RPBE//rev-vdW-DF2 run on Langmuir–Hinshelwood step RuCl4* + AlH3* → AlH3Cl* + RuCl3* on Ru(0001) (remark: the saddle is only one stage's, and another may be higher; DFT didn't follow the whole path) finished: activation energy relative to the separately adsorbed reactants = 0.53 eV
rev-vdW-DF2 run on surface reaction CH3C(CH)O(ads) + O(ads) → CH3C(C)O(ads) + OH(ads) on Mo(321) (remark: this method missed its lab check) finished: activation energy relative to the separately adsorbed reactants = 1.22 eV
rev-vdW-DF2 run on surface reaction CH2CHCH(ads) + O(ads) → CHCHCH(ads) + OH(ads) on Rh(211) (remark: this method missed its lab check) finished: activation energy relative to the separately adsorbed reactants = 1.12 eV